Computed values

Within r2SCAN+rVV10, K₂As₂Se₃S in P1 is found to have an electron mass (at 10° from a) of 0.30 m_e, an electron mass (at 14° from b) of 1.7 m_e and an electron mass (at 16° from the normal to the ab plane) of 5.2 m_e. Na2Cd(PO4)F in Pnma was studied in r2SCAN, where its electron mass (along b) equals 0.44 m_e, its electron mass (along a) equals 0.49 m_e and its electron mass (along c) equals 0.54 m_e. CdNpI6 in P-31m was studied in r2SCAN+rVV10, where its electron mass (in the ab plane) equals 16 m_e and its electron mass (along c) equals 4.8 m_e. Within r2SCAN+U, MnSc₂TeO₈ in Cmmm is found to have an electron mass (along c) of 0.58 m_e, an electron mass (along b) of 4.9 m_e and an electron mass (along a) of 7.9 m_e. Rb₂CdCrCl₆ in I4/mmm was studied in r2SCAN+U+rVV10, where its electron mass (in the ab plane) equals 0.81 m_e and its electron mass (along c) equals 0.42 m_e. NiS₆F₂ in C2/m was studied in r2SCAN+rVV10, where its electron mass (at 13° from the normal to the bc plane) equals 0.66 m_e, its electron mass (along b) equals 1.7 m_e and its electron mass (at 13° from c) equals 8.1 m_e. Within r2SCAN, ScZrTaO₆ in P4₂nm is found to have an electron mass (in the ab plane) of 2.3 m_e and an electron mass (along c) of 1.2 m_e. C₂₆H₂₆Br₂N₄O₂ in P1̄ was studied in r2SCAN+rVV10, where its electron mass (along a) equals 0.83 m_e and its electron mass (at 5° from b) equals 15 m_e. Within r2SCAN, GaAlP₂ in R3m is found to have an electron mass (in the ab plane) of 0.41 m_e and an electron mass (along c) of 0.30 m_e. monoclinic Na4P4O12·4H2O in P21/c was studied in r2SCAN, where its electron mass (at 9° from [101]) equals 0.57 m_e and its electron mass (across that direction) equals 0.54 m_e. AgBiCl₄ in C2/c was studied in r2SCAN+rVV10, where its electron mass (at 11° from the normal to the bc plane) equals 1.3 m_e, its electron mass (along b) equals 1.5 m_e and its electron mass (at 11° from c) equals 6.1 m_e. SnGeSiO6 in P312 was studied in r2SCAN, where its electron mass (in the ab plane) equals 0.30 m_e and its electron mass (along c) equals 0.28 m_e. TbPS in Pnma was studied in r2SCAN, where its electron mass (along a) equals 0.13 m_e, its electron mass (along b) equals 0.59 m_e and its electron mass (along c) equals 22 m_e. Sr3UN4 in P2/c was studied in r2SCAN, where its electron mass (at 10° from c) equals 6.8 m_e, its electron mass (at 10° from the normal to the bc plane) equals 8.8 m_e and its electron mass (along b) equals 13 m_e. Within r2SCAN+U, NiNb₂O₆ in C2/m is found to have an electron mass (along b) of 0.67 m_e, an electron mass (at 2° from c) of 2.3 m_e and an electron mass (at 2° from the normal to the bc plane) of 22 m_e. Within r2SCAN+rVV10, C₈H₂₀Cl₂N₂O₃Pt in P1̄ is found to have an electron mass (at 7° from b) of 1.7 m_e and an electron mass (at 14° from the normal to the bc plane) of 4.3 m_e. Rb2PtF4 in P4/mmm was studied in r2SCAN, where its electron mass (in the ab plane) equals 2.2 m_e. Within r2SCAN+rVV10, Ag₃PdBr₇ in Cm is found to have an electron mass (at 18° from the normal to the bc plane) of 0.54 m_e, an electron mass (at 18° from c) of 0.88 m_e and an electron mass (along b) of 0.92 m_e. CsCF₅ in Amm2 was studied in r2SCAN, where its electron mass (along a) equals 0.53 m_e, its electron mass (along c) equals 0.66 m_e and its electron mass (along b) equals 0.67 m_e. Within r2SCAN+rVV10, Mg₃SnTe₄ in I4̄2m is found to have an electron mass (in the ab plane) of 0.41 m_e and an electron mass (along c) of 1.3 m_e. Within r2SCAN+rVV10, MgHg2S3 in Cmc21 is found to have an electron mass (along c) of 0.16 m_e, an electron mass (along b) of 0.16 m_e and an electron mass (along a) of 0.17 m_e. Within r2SCAN+U, FeAuO₄ in I4₁md is found to have an electron mass (in the ab plane) of 0.56 m_e and an electron mass (along c) of 1.0 m_e. beta-SbBr₃ was studied in r2SCAN+rVV10, where its electron mass (along b) equals 0.64 m_e, its electron mass (along c) equals 1.2 m_e and its electron mass (along a) equals 1.8 m_e. Ba₃SeO₆ in R3̄ was studied in r2SCAN, where its electron mass (in the ab plane) equals 0.63 m_e and its electron mass (along c) equals 0.66 m_e. BaWO₄-II was studied in r2SCAN, where its electron mass (along b) equals 3.5 m_e, its electron mass (at 13° from a) equals 5.2 m_e and its electron mass (at 13° from the normal to the ab plane) equals 18 m_e. KBiCu₂Cl₆ in R3̄ was studied in r2SCAN+rVV10, where its electron mass (in the ab plane) equals 0.63 m_e and its electron mass (along c) equals 3.7 m_e. Within r2SCAN+U, Rb₂NaCrOF₅ in Fmm2 is found to have an electron mass (along a) of 7.2 m_e, an electron mass (along b) of 8.2 m_e and an electron mass (along c) of 16 m_e. FeScO₃ in Pnma was studied in r2SCAN+U, where its electron mass (along a) equals 2.2 m_e, its electron mass (along c) equals 4.1 m_e and its electron mass (along b) equals 5.4 m_e. Within r2SCAN, AcPdTaO₆ in P3̄1c is found to have an electron mass (in the ab plane) of 3.2 m_e and an electron mass (along c) of 4.7 m_e. CsNaZn₂P₂ in P3̄m1 was studied in r2SCAN, where its electron mass (in the ab plane) equals 0.39 m_e and its electron mass (along c) equals 0.90 m_e. FrGeAt₃ in R3m was studied in r2SCAN+rVV10, where its electron mass (in the ab plane) equals 0.34 m_e and its electron mass (along c) equals 0.14 m_e. Within r2SCAN, PdSiF6 in R-3 is found to have an electron mass (in the ab plane) of 23 m_e and an electron mass (along c) of 9.5 m_e.